DFT results

When palladium telluride (Pd2Te) in P6_3/mmc, No. 194 is calculated with hybrid DFT (HSE06), the volume is 19.3 A^3/atom.
When Ti5MoFe6 in Immm is calculated with PBEsol+DMFT, the computed band gap Eg is 0.00 eV.
We ran r2SCAN+SOC on intermetallic Sc3Cu2Zn in P4/mmm, No. 123 and found that its DOS within ~0.2 eV of EF is 0.626 states/eV per atom.
When Ti2IrRhCo2Al2 in P-4m2, No. 115 is calculated with TM, the magnetization M is 0.25 μB per atom.
When intermetallic NiAg2Sn3 in P3m1, No. 156 is calculated with DFT (r2SCAN), the DOS within ~0.2 eV of EF is 0.521 states/eV per atom.
When intermetallic Rh7Co in Fm-3m, No. 225 is calculated with DFT (r2SCAN) (remark: not the ground state; doubtful), the volume is 13.5 A^3/atom.
When FeB-type TiB (+4.5% uniaxial deformation along [100]) is calculated with hybrid DFT (HSE06), the DOS within ~0.2 eV of EF is 0.343 states/eV per atom, the energy relative to the unstrained structure is 27.22 meV/atom and the uniaxial stress σ (positive in tension) is 17.98 GPa.
We ran GLLB-SC on RbHg2ScTe4 in I222 (+0.75% shear strain between [010] and [100]) and found that its electron effective mass m* is 0.57 m_e.